Simulation summary

RPBE//rev-vdW-DF2 run on the reaction Ru(hfac)2(CO)2* → Ru(hfac)2(CO)* + CO* on Ru(0001) precovered with 12.6 Si per nm², 1.59 nm² cell, hfac: hexafluoroacetylacetonate (remark: the layer has a lower arrangement that the search missed; the surface itself rearranges; the search may have missed a lower arrangement of the layer; it binds differently on the clean surface) finished: change in apparent activation energy relative to the clean surface, both measured from the gas phase = 1.74 eV